compound	system	functional	remark	result
bare C54-TiSi2(001)	surface Ti atom (bonded to 8 Si, and to Si of the adsorbate; level with the adsorbate-free surface's top heavy atom; one of 2 alike) beside reacted SiI4 (split into Si (on Si and Ti) and 4 × I (on Ti)), coverage 0.64 per nm²	RPBE ΔSCF on r2SCAN+rVV10 geometries	its lab check passed, but had no case like this; the thin slab distorts; the surface is metastable, as it has a lower form; its calibration, in a metal, may not carry over; other products may be lower	Ti 2p3/2 binding energy (referenced to the Fermi level, calibrated to one measured line) 453.92 eV
clean TiN(100)	surface Ti atom (bonded to H and 5 N; level with the adsorbate-free surface's top heavy atom) beside reacted BuPO3H2 (split into C4H10O3P (on Ti) and H (on Ti)), θ = 0.56 nm⁻²	RPBE ΔSCF on r2SCAN+rVV10 geometries	its lab check passed, but had no case like this; its calibration, in a metal, may not carry over; other products may be lower	Ti 2p3/2 binding energy (referenced to the Fermi level, calibrated to one measured line) 454.91 eV
hydroxylated anatase TiO2(001), with 4.7 terminal OH per nm²	Ti atom (in C2H7O3Ti; bonded to 3 O, and to 2 O of the surface) of the adsorbed product of the step O-Ti(OMe)3* + H2O → O-Ti(OH)(OMe)2* + MeOH (earlier: Ti(OMe)4 monomer binds at O-H and loses OMe as MeOH), coverage 0.78 per nm²	PBEsol ΔSCF on r2SCAN+rVV10 geometries	its lab check passed, but had no case like this; the real surface's full reconstruction is left out; its calibration, in a metal, may not carry over; the product may have lower forms; less sure for a transition metal in a compound	EB(Ti 2p3/2) (adsorbate-free surface E_vac = 0, calibrated to one experimental line) 462.69 eV